First-principles data

Task: estimate the r2SCAN result for TaRuRhZn in F-43m, No. 216.
Answer: reflectance (450 nm) 53 %, reflectance (550 nm) 50 %, reflectance (633 nm) 53 % and reflectance (650 nm) 54 %

Task: estimate the r2SCAN result for NiPdCuGa in F-43m.
Answer: reflectance (450 nm) 51 %, reflectance (550 nm) 57 %, reflectance (633 nm) 55 % and reflectance (650 nm) 55 %

Task: estimate the r2SCAN+rVV10 result for CsRb2AuO in P4/mmm, No. 123.
Answer: reflectance (450 nm) 14 %, reflectance (550 nm) 12 %, reflectance (633 nm) 11 % and reflectance (650 nm) 11 %

Task: estimate the r2SCAN+rVV10 result for BaPd2Sb in Pmmn.
Answer: reflectance (450 nm) 36 %, reflectance (550 nm) 44 %, reflectance (633 nm) 42 % and reflectance (650 nm) 42 %

Q: What does r2SCAN give for YHfNi2As2 in P6_3/mmc, No. 194?
A: The reflectance (450 nm) is 42 %, the reflectance (550 nm) is 42 %, the reflectance (633 nm) is 42 % and the reflectance (650 nm) is 42 %.

Q: What does r2SCAN give for Au3Al in C2/m, No. 12?
A: The reflectance (450 nm) is 60 %, the reflectance (550 nm) is 61 %, the reflectance (633 nm) is 69 % and the reflectance (650 nm) is 71 %.

Q: What does r2SCAN give for Mg14HfBi in P-6m2, No. 187?
A: The reflectance (450 nm) is 77 %, the reflectance (550 nm) is 74 %, the reflectance (633 nm) is 74 % and the reflectance (650 nm) is 74 %.

Task: estimate the r2SCAN result for Mg3Ag2Zn4 in C2/m.
Answer: reflectance (450 nm) 78 %, reflectance (550 nm) 73 %, reflectance (633 nm) 74 % and reflectance (650 nm) 74 %

Q: What does r2SCAN give for La2Ni3SnGe4 in P-4m2, No. 115?
A: The reflectance (450 nm) is 49 %, the reflectance (550 nm) is 50 %, the reflectance (633 nm) is 53 % and the reflectance (650 nm) is 53 %.

Q: What does r2SCAN give for Sr3Pd2Al4 in C2/m, No. 12?
A: The reflectance (450 nm) is 54 %, the reflectance (550 nm) is 61 %, the reflectance (633 nm) is 63 % and the reflectance (650 nm) is 63 %.

Q: What does r2SCAN give for CaSc3Ru2 in P4/mmm, No. 123?
A: The reflectance (450 nm) is 39 %, the reflectance (550 nm) is 47 %, the reflectance (633 nm) is 51 % and the reflectance (650 nm) is 53 %.

Task: estimate the r2SCAN result for Ta2FeNi in Amm2, No. 38.
Answer: reflectance (450 nm) 53 %, reflectance (550 nm) 54 %, reflectance (633 nm) 56 % and reflectance (650 nm) 56 %

Task: estimate the r2SCAN+rVV10 result for La8As3SeS4 in R-3m, No. 166.
Answer: reflectance (450 nm) 26 %, reflectance (550 nm) 20 %, reflectance (633 nm) 10 % and reflectance (650 nm) 9 %

Q: What does r2SCAN give for SmAu2In in Fm-3m, No. 225?
A: The reflectance (450 nm) is 45 %, the reflectance (550 nm) is 72 %, the reflectance (633 nm) is 78 % and the reflectance (650 nm) is 79 %.

Task: estimate the r2SCAN result for Sc4BiP3 in P63/mmc.
Answer: reflectance (450 nm) 41 %, reflectance (550 nm) 43 %, reflectance (633 nm) 43 % and reflectance (650 nm) 44 %

Q: What does r2SCAN give for ordered Zr2.5Ti2.5Ge3 in Amm2, No. 38?
A: The reflectance (450 nm) is 47 %, the reflectance (550 nm) is 53 %, the reflectance (633 nm) is 53 % and the reflectance (650 nm) is 53 %.

Q: What does r2SCAN give for Mg2ZrZn3 in P4/mmm, No. 123?
A: The reflectance (450 nm) is 61 %, the reflectance (550 nm) is 59 %, the reflectance (633 nm) is 62 % and the reflectance (650 nm) is 62 %.

Q: What does r2SCAN give for WAl14 in P4_2/mnm, No. 136?
A: The reflectance (450 nm) is 76 %, the reflectance (550 nm) is 75 %, the reflectance (633 nm) is 75 % and the reflectance (650 nm) is 75 %.

Task: estimate the r2SCAN result for Mg2Au6ZnAl in P-1, No. 2.
Answer: reflectance (450 nm) 64 %, reflectance (550 nm) 72 %, reflectance (633 nm) 74 % and reflectance (650 nm) 74 %

Q: What does r2SCAN give for Sr2MgAu3Sn4 in P-4m2, No. 115?
A: The reflectance (450 nm) is 48 %, the reflectance (550 nm) is 48 %, the reflectance (633 nm) is 48 % and the reflectance (650 nm) is 48 %.

Task: estimate the r2SCAN result for Ba2MgAu3Ge4 in P-4m2, No. 115.
Answer: reflectance (450 nm) 44 %, reflectance (550 nm) 43 %, reflectance (633 nm) 45 % and reflectance (650 nm) 47 %

Q: What does r2SCAN give for Mg2AgIn in P4/mmm?
A: The reflectance (450 nm) is 80 %, the reflectance (550 nm) is 80 %, the reflectance (633 nm) is 80 % and the reflectance (650 nm) is 80 %.

Task: estimate the r2SCAN result for La2CuZn7 in P-4m2, No. 115.
Answer: reflectance (450 nm) 60 %, reflectance (550 nm) 60 %, reflectance (633 nm) 62 % and reflectance (650 nm) 63 %

Q: What does r2SCAN give for Au6Sn2Sb in C2/m, No. 12?
A: The reflectance (450 nm) is 71 %, the reflectance (550 nm) is 73 %, the reflectance (633 nm) is 72 % and the reflectance (650 nm) is 73 %.